Simulation summary

Q: What does r²SCAN give for Ge-doped Si(001) with +3.5% applied strain in As ambient (Δμ_As = −0.32 eV)?
A: The surface energy (E_surf) is 0.865 J m-2, the surface-clearing potential is -0.894 eV, the surface stress (mean) is 2.03 N/m and the distance in Δμ to the closest phase boundary is 0.49 eV.

Q: What does LDA give for Si-doped Ge(001) with −3% applied strain in As ambient (Δμ_As = −0.05 eV)?
A: The surface energy (E_surf) is 0.379 J m-2, the surface stress (mean) is 1.62 N/m, the distance in Δμ to the closest phase boundary is 0.64 eV and the segregation energy (E_segr) is 0.0104 eV.